Computed values

1. monoclinic CuBeF5 [C2/c]: HSE06 calculated band gap 3.9 eV